Calculated properties

compound	system	functional	remark	change in apparent activation energy relative to the clean surface, both measured from the gas phase [eV]
reaction Mo(C₆H₆)₂* → Mo(cyclo[CCHCHCHCHCH])(C₆H₆)* + H* on Mo(321) precovered with 6.6 CO per nm²	1.67 nm² cell	optB88-vdW//rev-vdW-DF2	the same calculation in rev-vdW-DF2 missed its lab check on clean surfaces' barriers; it binds differently on the clean surface	2.00